DFT results

compound & space group & case & method & remark & result \\
\hline
reduced-density amorphous SiO$_{2}$ & - & one H2O molecule, at one cell's lowest site, centred 3.02 Å from the nearest atom of the undisturbed glass, closest contact H to O 2.21 Å & r²SCAN on r²SCAN+rVV10 geometries & not checked against measurements; the glass is a bond-switching model & solution energy (from the free gas, negative if bound) -0.34 eV \\
an extra Tl atom in hydrogenated amorphous silicon carbonitride (SiCN:H) with 39% H & - & charge +1, Fermi level at mid-gap, mean over cells' lowest sites & HSE06 on r²SCAN geometries & not checked against measurements; the glass is a bond-switching model; the glass settled further in some cells & solution energy (against a free Tl atom) -0.84 eV \\
interstitial Zn in organosilicate glass (SiCOH) with a CH3/Si ratio of 2/3 & - & charge +1, Fermi level at mid-gap, mean over cells' lowest sites & HSE06 on r²SCAN geometries & not checked against measurements; the glass is a bond-switching model & solution energy (against a free Zn atom) 1.10 eV \\
cubic NTi & Fm$\bar{3}$m, No. 225 & manganese-on-nitrogen substitution (MnN) & optB86b-vdW on r²SCAN geometries & not checked against measurements & solution energy (against bulk Mn and N2) 7.54 eV \\
hexagonal CW & P$\bar{6}$m2, No. 187 & nickel-on-tungsten substitution (NiW) & optB86b-vdW on r²SCAN geometries & not checked against measurements & solution energy (against bulk Ni and bulk W) 3.41 eV \\
porous organosilicate glass (SiCOH) with two methyl groups to three Si (modelled as Si27C18O45H54) & - & one CH4 molecule, at one cell's lowest site, centred 2.82 Å from the nearest atom of the undisturbed glass, closest contact H to H 2.53 Å & r²SCAN+rVV10 & not checked against measurements; the glass is a bond-switching model & solution energy (from the free gas, negative if bound) -0.25 eV; zero-point correction to the solution energy 0.03 eV \\
borophosphosilicate glass (BPSG) with 3 B and 2 P atoms per 14 Si atoms (Si$_{28}$B$_{6}$P$_{4}$O$_{75}$ cell) & - & one CO molecule, at one cell's lowest site, centred 3.15 Å from the nearest atom of the undisturbed glass, closest contact C to B 2.90 Å & PBE0-D3(BJ) on r²SCAN+rVV10 geometries & not checked against measurements; the glass is a bond-switching model & solution energy (from the free gas, negative if bound) -0.32 eV \\
amorphous silicon oxycarbide with 9% C and no H (modelled as Si42C10O64) & - & one H2 molecule, at one cell's lowest site, centred 3.05 Å from the nearest atom of the undisturbed glass, closest contact H to O 2.75 Å & r²SCAN on r²SCAN+rVV10 geometries & not checked against measurements; the glass is a bond-switching model & solution energy (from the free gas, negative if bound) -0.03 eV \\
orthorhombic NiSi & Pnma, No. 62 & tungsten-on-silicon substitution (WSi) & PBEsol on r²SCAN geometries & not checked against measurements & solution energy (against bulk W and bulk Si) 3.30 eV \\
an extra Mg atom in amorphous In2O3 & - & charge +2, Fermi level at mid-gap, mean over cells' lowest sites & PBEsol on r²SCAN geometries & not checked against measurements; a learned potential made the glass & solution energy (against bulk Mg) -5.21 eV; solution energy (against a free Mg atom) -6.92 eV \\
Ru interstitial in a-SiOCN with 11% H & - & charge -1, Fermi level at mid-gap, mean over cells' lowest sites & r²SCAN+rVV10 on r²SCAN geometries & not checked against measurements; the glass is a bond-switching model & solution energy (against bulk Ru) 3.43 eV; solution energy (against a free Ru atom) -3.24 eV \\
single extra Al atom in B- and P-containing silicate glass (BPSG) with 3 B and 2 P per 14 Si & - & charge +3, Fermi level at mid-gap, mean over cells' lowest sites & r2SCAN & not checked against measurements; the glass is a bond-switching model & solution energy (against bulk Al) 2.64 eV; solution energy (against a free Al atom) -0.95 eV \\